DFT results

With rev-vdW-DF2, we obtain for MoCl4 adsorbed on Mo(110) precovered with 10.7 NH per nm² (1.12 nm² cell) (remark: the layer rearranges into a higher form than its reference, and a lower one may exist; an adsorbed state may be short-lived) a minimum Mo(ads)-Mo(surf) bond distance of 2.59 Å, a closest Cl(ads)–Mo(surf) contact of 2.59 Å and a longest Mo–Cl bond in the adsorbed species of 2.63 Å.
With rev-vdW-DF2, we obtain for Mo(PF3) adsorbed on Mo/N-terminated β-Mo2N(001) a minimum Mo(ads)-Mo(surf) bond distance of 2.33 Å, a closest P(ads)–Mo(surf) contact of 3.05 Å, a Mo–P bond length in the adsorbate of 2.36 Å and a F–P bond length in the adsorbate of 1.60 Å.
Calculations on MoF adsorbed on Si-terminated Mo3Si(110) with rev-vdW-DF2 yield a minimum Mo(ads)-Mo(surf) bond distance of 2.46 Å, a closest Mo(ads)–Si(surf) contact of 2.54 Å and a Mo–F bond length in the adsorbate of 1.90 Å.